Simulation summary

transition-state theory on r2SCAN+rVV10 run on amorphous ZrSiO4, reaction Si-O + H2O → Si-OH + H-O of one molecule with one Si-O bond, at one 1.58 Å bond picked as typical, with the attacked Si bonded to 4 O, and the leaving O to 1 Si and 1 Zr at an angle of 140° to the bond (remark: not checked against measurements; a learned potential made the glass; other bonds change too; may be several orders of magnitude too high; the search is unsure in glasses with a metal; includes the molecule's move from another atom, where it may react more easily; the attacked bond doesn't fully break; no tunnelling or back reaction) finished: log10 of the reaction rate constant k in s⁻¹ at 25 °C, starting from the molecular precursor state beside the bond = -20.9